Computed values

DFT (r2SCAN) gives HfTa2C3 (P-3m1) a mean atomic volume of 11.5 Å3/atom.
r2SCAN+rVV10 gives Rh4GaGe3 (rhodium gallium germanide) (R3, No. 146) a degree of current spin polarization (negative when minority-spin dominated) of 0.00 %, an rms electron velocity at the Fermi level of 2.79 10⁵ m/s, a smallest principal plasma frequency of 2.98 eV, a ρλ of 16.1 10⁻¹⁶ Ω m², a best-axis resistivity scaling figure of merit ρ_0 × λ of 15.7 10⁻¹⁶ Ω m² and a ρλ along the worst axis of 16.4 10⁻¹⁶ Ω m².
hybrid DFT (HSE06) gives Ba2Sc2O5 (Ima2) a computed direct band gap of 4.32 eV, a computed band gap in the presence of spin-orbit coupling of 4.31 eV, a mass density of 5.05 g/cm^3 and an energy relative to competing phases of 23 meV atom⁻¹.
anisotropic Eliashberg theory in PBEsol gives Ti4GeN2 (Cmcm, No. 63) an anisotropic Eliashberg T_c of 0.0 K.
r2SCAN+rVV10 predicts that the (211) surface plane of NaCd3 intermetallic (Fm-3m, No. 225) has a surface energy of 0.68 J/m^2.
DFT (r2SCAN) gives Ce5Nb2O12 (C2/m) a mean atomic volume of 14.8 Å3/atom.
the Bethe-Salpeter equation for an X-ray absorption spectrum (on r2SCAN's bands) gives beta-TaON a σ_abs at the first O K-edge XAS peak (BSE) of 1.38 Mb.
r2SCAN+rVV10 predicts that In2MoO6 (indium molybdenum oxide) (P321, No. 150) has a computed bandgap energy of 2.43 eV.